Calculated properties

Within r2SCAN meta-GGA, ThAu2Hg in Fm-3m is found to have a formation energy of -0.59 eV per atom.